DFT results

H diffusion along the coincidence interface of Ru(0001) with O-terminated α-quartz SiO2(0001), matched at 13:4 surface cells, rotated by 13.9°, SiO2 strained by -0.9% and -0.9% by DFT (PBEsol) (remark: the same calculation in r2SCAN missed its lab check; an idealized interface; metastable, as the host can rebuild around the defect; some host atoms leave their sites in the lowest form) -> H interstitial migration barrier along [2-1-10] 1.47 eV, H interstitial migration barrier along [01-10] 1.47 eV